Computed values

Q: What does HSE06 hybrid DFT give for orthorhombic LaSc$_2$Ga$_4$ (100) (space group Immm) (10.2 Å thin film) (remark: doubtful: it includes the strain energy of another functional's geometry)?
A: The specific surface energy is 1.41 J/m2.

Q: What does MACE-MPA-0 (machine-learned potential) give for Cu2HgSnSe2Te2 (space group Fmm2)?
A: The average volume per atom is 28.4 Å^3/atom.